Q: What does r2SCAN give for the sodium palladium chromium oxide Na2PdCr2O8 in P-1?
A: The electron density-of-states effective mass is 2.8 m_0, the NC (300 K) is 1.2e+20 cm⁻³, the E_CB2 − E_CB1 is 0.68 eV, the mh* is 4.3 m_0, the effective hole mass for density of states calculations is 11 m_0 and the Nv at 300 K is 8.6e+20 cm⁻³.

Task: estimate the r2SCAN result for the lanthanum iridium germanide LaIrGe in P213.
Answer: atomic volume 23.0 Å^3/atom

Q: What does r2SCAN+rVV10 give for BiRh2Te3 in P-3m1?
A: The bulk resistivity times mean free path along the axis where the product is largest is 74.3 ×10⁻¹⁶ Ω m².

Q: What does r2SCAN shifted to the HSE06 gap with spin–orbit coupling give for KNaTeBr6 in P312?
A: The lowest photon energy with direct absorption coefficient α_dir ≥ 1 μm⁻¹ is 2.89 eV, the theoretical energy difference ΔE (absorption onset minus band gap) is 0.04 eV, the lowest photon energy with direct absorption coefficient α_dir ≥ 10 μm⁻¹ is 2.97 eV, the α at 589 nm (direct transitions only) is 0.00 per μm and the photovoltaic efficiency limit of a 0.5 μm film from direct optical transitions is 5.9 %.

Q: What does r2SCAN give for intermetallic Mg3Ag2Sn in P4/mmm?
A: The shear modulus μ is 16.1 GPa, the elastic modulus is 44.3 GPa, the Poisson's ratio ν is 0.38, the density ρ is 5.67 g/cm^3, the K is 60.5 GPa and the universal elastic anisotropy (AU) is 0.87.

Task: estimate the r2SCAN result for Fe2Pd9Sb in P4/mmm.
Answer: nearest-neighbour bond length d(Fe–Pd) 2.71 Å, distance between nearest palladium atoms 2.72 Å and nearest-neighbour bond length d(Pd–Sb) 2.77 Å

Task: estimate the r2SCAN result for intermetallic NbFe3Ni12 in P4/mmm.
Answer: ΔEf -0.14 eV atom⁻¹

Q: What does r2SCAN give for the titanium selenide Ti8Se3 in C2/m?
A: The titanium 3d density of states at the Fermi energy per eV per titanium atom is 0.82 and the selenium 4p density of states at the Fermi energy per eV per selenium atom is 0.041.

Q: What does r2SCAN shifted to the HSE06 gap give for CaB2S4 in P21/c?
A: The 589 nm refractive index for polarization 52° off the c-axis is 2.29, the 589 nm refractive index along an indicatrix axis inclined at 32° to a is 2.34 and the n (E ∥ b, λ = 589 nm) is 2.37.

Task: estimate the r2SCAN result for the lanthanum scandium oxide La3ScO6 in Cmc21.
Answer: mh* (∥ c) 2.1 m_0, hole effective mass along b 4.9 m_0 and hole mass along the a-axis 22 m_0

Task: estimate the r2SCAN+rVV10 result for GdYH2Br4 in P-6m2.
Answer: main component Vzz of the EFG tensor at Gd 9.44 ×10²¹ V/m², asymmetry parameter η of the Gd EFG tensor 0.00, modulus of the gadolinium nuclear quadrupole coupling e²Qq/h 290 MHz, position of the highest-frequency peak in the gadolinium NQR spectrum 145 MHz, main component Vzz of the EFG tensor at Y 4.60 ×10²¹ V/m² and asymmetry parameter η of the Y EFG tensor 0.00

Q: What does r2SCAN+U give for the silver palladium chromium oxide Ag2PdCr2O6 in C2/m?
A: The splitting between the top valence band and the next same-spin band is 0.26 eV.

Task: estimate the r2SCAN+rVV10 result for the potassium yttrium thorium sulfide K4Y3ThS8 in R-3m.
Answer: bulk resistivity times mean free path along the axis where the product is largest 56.5 ×10⁻¹⁶ Ω m²

Task: estimate the r2SCAN shifted to the HSE06 gap result for Yb(CO3)(OH) in P212121.
Answer: lowest photon energy with direct absorption coefficient α_dir ≥ 1 μm⁻¹ 4.49 eV, theoretical energy difference ΔE (absorption onset minus band gap) 0.01 eV, lowest photon energy with direct absorption coefficient α_dir ≥ 10 μm⁻¹ 4.57 eV, α at 589 nm (direct transitions only) 0.00 per μm and photovoltaic efficiency limit of a 0.5 μm film from direct optical transitions 0.0 %

Task: estimate the r2SCAN result for Ti5WGa4 in P4/mmm.
Answer: reflectivity (450 nm) 51 %, reflectivity (550 nm) 53 %, reflectivity (633 nm) 56 % and reflectivity (650 nm) 56 %

Task: estimate the r2SCAN result for Ba2AuSn in P21/m.
Answer: absorption cross section per unit volume of a small sphere in water from 400 to 700 nm 24 μm²/μm³ and absorption cross section per unit volume of a small sphere in water from 700 to 1350 nm 7.0 μm²/μm³

Q: What does r2SCAN give for intermetallic Zr2AgAl3 in R-3m?
A: The mean combined spin moment of each Zr atom and the polarization it induces is 0.76 μB.

Q: What does r2SCAN+rVV10 give for the sodium uranium plutonium sulfide Na2UPu2S6 in C2/m?
A: The valence band edge splitting ΔEv between spin channels is 2.06 eV and the energy of the other spin channel's band edge above the conduction band minimum is 0.92 eV.

Q: What does r2SCAN give for intermetallic CeMn4Al8 in I4/mmm?
A: The average Ce Bader charge is 1.25 e, the average Mn Bader charge is -0.98 e and the average Al Bader charge is 0.33 e.

Task: estimate the r2SCAN+U result for the strontium iron titanium oxide Sr2FeTiO6 in P4/mmm.
Answer: B0 176 GPa

Q: What does r2SCAN+rVV10 give for Na3Sm2DySe6 in C2/m?
A: The ΔEf is -1.98 eV atom⁻¹.

Task: estimate the r2SCAN result for Ca5Cu2Ir2O12 in P1.
Answer: stiffness coefficient c44 52.0 GPa, stiffness coefficient c55 34.1 GPa, stiffness coefficient c66 46.7 GPa, stiffness coefficient c14 4.3 GPa, stiffness coefficient c15 3.5 GPa and stiffness coefficient c16 6.6 GPa

Q: What does r2SCAN give for ScZrSeS in R3m?
A: The B0 is 114 GPa.

Q: What does r2SCAN+rVV10 give for the strontium calcium zinc nitride SrCa2ZnN in P4/mmm?
A: The ωp is 0.26 eV, the rms Fermi velocity ⟨v_F²⟩^(1/2) is 1.35 ×10⁵ m/s, the minimum plasma frequency is 0.20 eV, the max. plasma freq. is 0.34 eV and the product of bulk resistivity and mean free path (ρ0λ) along the optimal axis is 661 ×10⁻¹⁶ Ω m².

Task: estimate the r2SCAN result for LaMgPtZn2 in Imm2.
Answer: bulk resistivity times mean free path along the axis where the product is largest 15.0 ×10⁻¹⁶ Ω m²

Task: estimate the r2SCAN result for Y2Ni4GeP3 in P4mm.
Answer: 4p orbital population per Ge atom (occupied states) 3.1, normalized first moment of the occupied Ge 4p projected density of states about EF -4.00 eV, 3p orbital population per P atom (occupied states) 3.7 and normalized first moment of the occupied P 3p projected density of states about EF -5.16 eV

Task: estimate the r2SCAN result for intermetallic LiVIrGa in F-43m.
Answer: avg. Bader vol. (Li) 2.9 Å^3, avg. Bader vol. (V) 10.9 Å^3, avg. Bader vol. (Ir) 24.5 Å^3 and avg. Bader vol. (Ga) 14.2 Å^3

Q: What does r2SCAN with spin–orbit coupling give for intermetallic VRhGa2 in Fm-3m?
A: The spin magnetization μ₀M is 0.54 T.

Task: estimate the r2SCAN+U result for MgGaMoO4 in Imma.
Answer: ΔEf -2.37 eV atom⁻¹

Q: What does r2SCAN give for intermetallic Mg4RhCu in I422?
A: The main component Vzz of the EFG tensor at Cu is -9.43 ×10²¹ V/m², the asymmetry parameter η of the Cu EFG tensor is 0.00, the modulus of the copper nuclear quadrupole coupling e²Qq/h is 50.2 MHz and the position of the highest-frequency peak in the copper NQR spectrum is 25.1 MHz.

Q: What does r2SCAN give for Co2RuGa3 in P4/mmm?
A: The nearest-neighbour bond length d(Co–Ga) is 2.49 Å and the nearest-neighbour bond length d(Ru–Ga) is 2.56 Å.

Task: estimate the r2SCAN result for Sc6MnNi5 in Pmma.
Answer: ΔEf -0.37 eV atom⁻¹